DFT results

Calculations on Dy9Fe2P4 (P4/mbm, tetragonal) with DFT-PBE yield a cell parameter a of 12.88 angstrom and a length of lattice vector c of 3.976 angstrom.
Calculations on BaPbIrO4 (I4mm) with DFT-PBEsol yield a formation enthalpy of -1.46 eV atom⁻¹.
Calculations on PbSi3C3Sn (P3m1, trigonal) with rVV10 yield a calculated VBM–CBM gap of 0.00 eV.
Calculations on SnSiGe2 (Pmm2) (-3% biaxial strain in the (010) plane) with r²SCAN0 (remark: doubtful: the step to a band edge, which was taken from another method's bands, may not hold here) yield a calculated VBM–CBM gap of 0.83 eV.